DFT results

When SnZnCs₂Te₄ (I4̄2m) is calculated with r²SCAN+D3(BJ)+SOC, the me* is 0.42 m0.

We ran PBEsol on AlRhCa₂ (R3m) and found that its DOS within ~0.2 eV of EF is 0.685 states/eV per atom.

When CaMg5Pt6 (Cmmm) is calculated with PBEsol, the volume per atom is 16.1 Å³ per atom.

We ran HSE06 on Sn_Si in YMg₂Si₂ (P2/m) (1 of 12 replaced) (remark: doubtful: it includes the strain energy of another functional's geometry) and found that its substitution energy is 0.50 eV.

We ran TM on Si_As (site 1 of 2) in Al₃PAsSb (P3m1) (1 of 8 replaced) (remark: doubtful: it includes the strain energy of another functional's geometry) and found that its substitution energy is 1.54 eV.

When Ni₂FePt₂Si₂ (C2/m) is calculated with HSE06, the heat of formation is -0.53 eV/atom.

We ran PBEsol on Cu4Al4Te3SeS4 (P1) and found that its heat of formation is -0.56 eV/atom.

When neutral V_W (site 1 of 2) in W₄NbTiN₆ (Pmm2) (pure-element reservoirs, 48-atom supercell) is calculated with r²SCAN, the formation energy E_f is -2.00 eV.

When TiCoScSi₂ (C2/m) is calculated with r²SCAN, the unit cell dimension a is 9.520 angstrom, the lattice parameter b is 3.885 angstrom and the cell parameter along the c axis is 9.179 angstrom.

When Ga substituting for Ge in TiGeO4 (P21212) (1 in 8) is calculated with r²SCAN+D3(BJ)+SOC, the substitution energy is 1.41 eV.

We ran LDA on the (001) surface of IrPTe (Pbca) (18.3 Å film) (remark: doubtful: it includes the strain energy of another functional's geometry) and found that its γ_surf is 1.03 J/m2.

We ran r²SCAN on a (112̄0)-oriented surface of GaIrSrBa (R3m) (4.3 Å thick film) and found that its ⟨dNN⟩ is 2.698 angstrom, its film thickness (nucleus to nucleus) is 2.980 angstrom and its minimum nearest-neighbour distance is 2.406 angstrom.

When a (110)-oriented surface of RuMoHf₂ (P4/mmm) (4.6 Å thick film) is calculated with HSE06, the electron work function is 3.89 eV.

We ran PBEsol+DMFT on LaFeCN (P4/nmm) and found that its maximum dynamically screened moment of a d shell in the paramagnetic state is 0.276 Bohr magnetons, its largest instantaneous d-shell magnetic moment is 1.760 Bohr magnetons and its m*/m_band is 1.419.

We ran r²SCAN on a (110)-oriented surface of Mo₂C (Pbcn) (7.4 Å thick film) and found that its ⟨dNN⟩ is 2.032 angstrom, its film thickness (nucleus to nucleus) is 6.112 angstrom and its minimum nearest-neighbour distance is 1.964 angstrom.

We ran optB88-vdW on Sb_As in Al₂PAs (R3̄m) (12.5% Sb substitution) and found that its DOS within ~0.4 eV of EF is 0.326 states/eV per atom.

When a (100)-oriented surface of Mn₂CaNP (Cmcm) (7.1 Å thick film) is calculated with r²SCAN, the calculated energy gap is 0.00 eV.

We ran HSEsol on Ni₄LaSi₂ (I4/mcm) and found that its DOS within ~0.4 eV of EF is 0.417 states/eV per atom.

When neutral Ir_Ni in Al₄NiRhIr₂ (P4mm) (32-atom supercell) is calculated with TM, the DOS within ~0.4 eV of EF is 0.306 states/eV per atom.

When neutral Vac_Si (10-fold site) in V₈TiHfSi₆ (C2) (pure-element reservoirs, 32-atom supercell) is calculated with HSE06 (remark: doubtful: it includes the strain energy of another functional's geometry), the formation energy E_f is 3.35 eV.

When a (001)-oriented surface of Sn₂In (I4/mmm) (14.7 Å thick film) is calculated with r²SCAN, the γ_surf is 0.34 J/m2.

When Mo_Sn (3-fold site) in Sn₃O₄ (P2₁/c) (1 of 12 replaced) is calculated with PBEsol, the net spin magnetisation per cell is 0.000 Bohr magnetons and the maximum site-projected spin moment is 0.000 Bohr magnetons.

When a (112̄0)-oriented surface of AlGeP (P3m1) (5.9 Å thick film) is calculated with TM, the calculated energy gap is 0.00 eV.

We ran EAM (force field) on NiTa₈ (I4/mmm) and found that its softest optical mode frequency at q = 0 (negative if unstable) is 49.94 cm^-1.